Within r2SCAN+rVV10, a free-standing (001) film of 8 cation layers cut from polar orthorhombic (Pca21) Hf0.5Zr0.5O2 (polar axis c, Hf and Zr in alternate planes, in-plane lattice relaxed, with areas as cut, bare, faces named by its polarization as cut) (remark: not checked against measurements; the film left that phase as it relaxed, and what it became depends on the search) is found to have a surface excess energy per unit area relative to the parent crystal, averaged over both sides of 1.641 J m⁻² and a ΔE vs. bulk monoclinic (P21/c) of 378.0 meV per cation. Within one-shot HSE06 on r2SCAN+rVV10 orbitals and geometries, an isolated slab with 6 metal-atom layers built from bulk Fm-3m HfO2 in the (100) orientation (H2O uptake: 1 per 25 Å² per face) (remark: not checked against measurements; the film left that phase as it relaxed, and what it became depends on the search) is found to have a surface excess energy per unit area relative to the parent crystal and gaseous H2O at 0 K, averaged over both sides of -0.158 J m⁻² and an E_rel w.r.t. monoclinic P21/c bulk and H2O(g) at 0 K of 196.5 meV per cation.